Simulation summary

Within hybrid DFT (HSE06), CrPb<sub>2</sub>SbO<sub>6</sub> (No. 12) is found to have an enthalpy of formation of -1.5 eV/atom.
Sc2Y (I4/mmm) was studied in DFT (LDA), where its enthalpy of formation equals 0.1 eV/atom.
Sc<sub>2</sub>Cu<sub>2</sub>S<sub>3</sub>Te (No. 5) was studied in hybrid DFT (HSE06) (remark: doubtful: it includes the strain energy of another functional's geometry), where its enthalpy of formation equals -1.3 eV/atom.
SrNa<sub>4</sub>As<sub>2</sub> (No. 166) was studied in r2SCAN+SOC, where its enthalpy of formation equals -0.7 eV/atom.
ZnCd<sub>3</sub>TeS<sub>3</sub> (No. 25) was studied in hybrid DFT (HSE06), where its enthalpy of formation equals -0.7 eV/atom.
Zn<sub>3</sub>Mg<sub>3</sub>S<sub>2</sub>Se<sub>2</sub>Te<sub>2</sub> (No. 5) was studied in optB88-vdW (remark: doubtful: it includes the strain energy of another functional's geometry), where its enthalpy of formation equals -1.0 eV/atom.
PtSnS<sub>2</sub>Te<sub>2</sub> (No. 10) was studied in optB88-vdW, where its enthalpy of formation equals -0.4 eV/atom.
Within hybrid DFT (HSE06), AlNiGe (No. 129) (remark: doubtful: it includes the strain energy of another functional's geometry) is found to have an enthalpy of formation of -0.4 eV/atom.
In<sub>3</sub>Hg<sub>6</sub>Nb<sub>2</sub>Ta (No. 65) was studied in DFT-PBEsol, where its enthalpy of formation equals 0.2 eV/atom.
AlIn<sub>2</sub>Sc<sub>2</sub>N<sub>5</sub> (No. 166) was studied in DFT-PBEsol, where its enthalpy of formation equals -1.0 eV/atom.
Sn<sub>2</sub>ZnLu (No. 129) was studied in DFT-PBEsol, where its enthalpy of formation equals -0.4 eV/atom.
Al<sub>2</sub>InBAs<sub>4</sub> (No. 156) was studied in optB88-vdW (remark: doubtful: it includes the strain energy of another functional's geometry), where its enthalpy of formation equals -0.1 eV/atom.